Calculated properties

Hf4NbMoN6 in Amm2; PBEsol+SOC; density of states within about 0.4 eV of the Fermi energy: 0.330 states/eV per atom
trigonal ordered Si₁.₅Sn₀.₅C in P3m1, (0001) biaxial strain, ε∥ = +1.5%, ε⊥ = 0; DFT-PBEsol; density of states within about 0.4 eV of the Fermi energy: 0.126 states/eV per atom; strain energy per atom: 6.137 meV atom⁻¹; average in-plane stress (tensile positive): 4.174 GPa
monoclinic In₈Ge₃ in C2/m, +2.4% (001) biaxial strain; BEEF-vdW (remark: doubtful); density of states within about 0.4 eV of the Fermi energy: 0.457 states/eV per atom
Cr3Rh13 in Amm2; mBEEF; density of states within about 0.4 eV of the Fermi energy: 1.020 states/eV per atom; spin polarisation of the electronic states near the Fermi level: 12.74 %; largest local magnetic moment (spin contribution): 2.686 μB
tetragonal Au₉MnNb₂ in P4/mmm; hybrid DFT (HSE06); density of states within about 0.4 eV of the Fermi energy: 0.419 states/eV per atom; spin polarisation of the electronic states near the Fermi level: -17.70 %; largest local magnetic moment (spin contribution): 4.662 μB
tetragonal BiLa₄S₇ in P4̄m2, P = 2 GPa; DFT-PBEsol; density of states within about 0.4 eV of the Fermi energy: 0.216 states/eV per atom
ScCu7O12 in Im-3, -1.5% biaxial strain in the (110) plane; DFT (r2SCAN); density of states within about 0.4 eV of the Fermi energy: 0.361 states/eV per atom; strain energy per atom: 4.502 meV atom⁻¹; average in-plane stress (tensile positive): -5.024 GPa
tetragonal InFe₂Ti in P4/mmm, parallel spins; hybrid DFT (HSE06); density of states within about 0.4 eV of the Fermi energy: 0.373 states/eV per atom; spin polarisation of the electronic states near the Fermi level: -28.87 %; largest local magnetic moment (spin contribution): 2.791 μB
orthorhombic CuAl₃W₁₀Ti₂ in Fmm2, +1.5% (001) biaxial strain; DFT (r2SCAN); density of states within about 0.4 eV of the Fermi energy: 0.745 states/eV per atom; strain energy per atom: 10.54 meV atom⁻¹; average in-plane stress (tensile positive): 7.185 GPa
orthorhombic Sn₂Pu in Cmmm; HISS; density of states within about 0.4 eV of the Fermi energy: 0.582 states/eV per atom; largest local magnetic moment (spin contribution): 5.027 μB
trigonal Co₇Cu₂Ru₃ in P3m1, fixed Ru₃Al₂Co₇ cell; DFT-PBEsol; density of states within about 0.4 eV of the Fermi energy: 1.011 states/eV per atom; spin polarisation of the electronic states near the Fermi level: -30.66 %; largest local magnetic moment (spin contribution): 1.738 μB
rhombohedral Rh₆Hf₇ in R3̄m; vdW-DF; density of states within about 0.4 eV of the Fermi energy: 0.813 states/eV per atom
monoclinic VTiB₂ in P2₁/c; vdW-DF; density of states within about 0.4 eV of the Fermi energy: 0.441 states/eV per atom
hexagonal AlTiB₄ in P6/mmm, +3% (112̄0) biaxial strain; DFT-PBEsol; density of states within about 0.4 eV of the Fermi energy: 0.214 states/eV per atom; strain energy per atom: 24.83 meV atom⁻¹; average in-plane stress (tensile positive): 14.87 GPa
orthorhombic AlIn₂Sb₃ in Fmmm; DFT-PBEsol (remark: doubtful: the cells may differ in a second way, such as a distortion that only some of them made, so their differences needn't come from the stated change); density of states within about 0.4 eV of the Fermi energy: 0.551 states/eV per atom
monoclinic VNb₂ZrN₄ in P2/m, spins antiparallel between neighbouring (010) planes; DFT-PBEsol; density of states within about 0.4 eV of the Fermi energy: 0.554 states/eV per atom; largest local magnetic moment (spin contribution): 0.471 μB
La4CSeS in Imma; DFT-PBEsol; density of states within about 0.4 eV of the Fermi energy: 0.681 states/eV per atom
trigonal Zr₅PbC₃Ge₃ in P3m1; DFT (LDA); density of states within about 0.4 eV of the Fermi energy: 0.571 states/eV per atom
rhombohedral BiZr₆Ti in R3̄; HSEsol; density of states within about 0.4 eV of the Fermi energy: 1.092 states/eV per atom
rhombohedral SnCdMg₃O₆ in R3m; DFT (LDA); density of states within about 0.4 eV of the Fermi energy: 0.287 states/eV per atom
HfTiPt9In in I4/mmm, at 8 GPa; optPBE-vdW; density of states within about 0.4 eV of the Fermi energy: 0.422 states/eV per atom
tetragonal Fe₃Ta₂La in P4/mmm, spins antiparallel between neighbouring (110) planes; BEEF-vdW; density of states within about 0.4 eV of the Fermi energy: 0.854 states/eV per atom; largest local magnetic moment (spin contribution): 0.000 μB
rhombohedral Al₄Pd₂Mn in R3̄m, NSP calculation; DFT (r2SCAN); density of states within about 0.4 eV of the Fermi energy: 0.657 states/eV per atom
trigonal GeIn₄STe₆ in P3̄m1; TPSS; density of states within about 0.4 eV of the Fermi energy: 0.319 states/eV per atom
tetragonal Cu₂Au₉Mn in P4/mmm; DFT-PBEsol; density of states within about 0.4 eV of the Fermi energy: 0.370 states/eV per atom; spin polarisation of the electronic states near the Fermi level: -26.59 %; largest local magnetic moment (spin contribution): 3.947 μB
orthorhombic AuCoBa₂N₂ in Pmmm; DFT-PBEsol; density of states within about 0.4 eV of the Fermi energy: 0.458 states/eV per atom; largest local magnetic moment (spin contribution): 0.822 μB
monoclinic NpSi in P2₁/m, +3% (100) biaxial strain; hybrid DFT (HSE06); density of states within about 0.4 eV of the Fermi energy: 0.594 states/eV per atom; largest local magnetic moment (spin contribution): 3.714 μB
orthorhombic W₄TaZrHf₂Si₄ in Amm2; MS-B86bl; density of states within about 0.4 eV of the Fermi energy: 0.643 states/eV per atom
MnRhPt6 in I4/mmm; v2-sregTM; density of states within about 0.4 eV of the Fermi energy: 1.116 states/eV per atom; largest local magnetic moment (spin contribution): 3.906 μB
orthorhombic Al₄Ga₃N₃As₄ in Imm2, +2.25% [010]/[001] shear strain; DFT (r2SCAN); density of states within about 0.4 eV of the Fermi energy: 0.100 states/eV per atom; strain energy per atom: 1.943 meV atom⁻¹; stress in shear: 1.636 GPa
monoclinic Rh₃RuZr₂Hf₂ in Pm, Amm2 chemical order, 40% hetero-pairs; HISS; density of states within about 0.4 eV of the Fermi energy: 0.311 states/eV per atom
tetragonal TaZrK₂N₆ in P4/mmm, P4/mmm chemical order, 33% hetero-pairs; r²SCAN+SOC; density of states within about 0.4 eV of the Fermi energy: 0.990 states/eV per atom; energy relative to the Fm3̄m ordering: 23.82 meV atom⁻¹